Computed values

CrSeBr (Pmmn) by r2SCAN+rVV10 fit to orders -> spin-wave bandwidth (total-energy mapping method) 80 meV, Curie-Weiss temperature from energy mapping 336 K, mean-field magnetic transition temperature from exchange constants fitted to the energies of spin configurations 336 K
GdBrCl (P6_3mc) by r2SCAN+rVV10 fit to orders -> spin-wave bandwidth (total-energy mapping method) 75 meV, Curie-Weiss temperature from energy mapping 730 K, mean-field magnetic transition temperature from exchange constants fitted to the energies of spin configurations 730 K
V3O5 (P21/c) by r2SCAN+U fit to orders -> spin-wave bandwidth (total-energy mapping method) 220 meV, Curie-Weiss temperature from energy mapping 197 K, mean-field Curie temperature from energy mapping 261 K, spin-wave stiffness D from energy mapping 111 meV Å²; vs experimental value: V3O5 (C2/c): Curie-Weiss temperature = -97 K (fit above the metal-insulator transition)
CrSeI (I4_1md) by r2SCAN+rVV10 fit to orders -> spin-wave bandwidth (total-energy mapping method) 121 meV, Curie-Weiss temperature from energy mapping 444 K, mean-field Curie temperature from energy mapping 444 K, spin-wave stiffness D from energy mapping 177 meV Å²
CaCr2Se4 (Fd-3m) by r2SCAN+rVV10 fit to orders -> spin-wave bandwidth (total-energy mapping method) 93 meV, Curie-Weiss temperature from energy mapping 368 K, mean-field Curie temperature from energy mapping 368 K, spin-wave stiffness D from energy mapping 121 meV Å²